Calculated properties

HSE predicts that CaScAsO (Pmma) has a calculated energy gap of 0.47 eV. HSE predicts that Cs3Ce2AcSe6 (C2/m) has a calculated energy gap of 3.01 eV. HSE gives HfH2Te (R3m) a calculated energy gap of 0.81 eV. HSE predicts that CeMg2H7 (P41212) has a calculated energy gap of 3.08 eV. HSE gives C20H16N2 (P21) a calculated energy gap of 3.14 eV. HSE predicts that Ba3Ac2PuN6 (C2/m) has a calculated energy gap of 1.00 eV. HSE gives Ag(C8H6ON4S)(PF6) (Cm) a calculated energy gap of 2.68 eV. HSE gives ZrBaTe3 (Pnma) a calculated energy gap of 0.31 eV. HSE gives Pu2CuBa3O9 (C2/m) a calculated energy gap of 2.70 eV. HSE predicts that C2H3BF4LiN (P21/c) has a calculated energy gap of 8.87 eV. HSE predicts that CuCaSeF (P4/nmm) has a calculated energy gap of 2.52 eV. r²SCAN gives Nb3MoRu (Cmcm) a calculated energy gap of 0.00 eV.